First-principles data

crystal, space group, functional, volume [Å³/atom]
Ga2Mn7O6, "C2/m, monoclinic", GGA-PBEsol, 10.9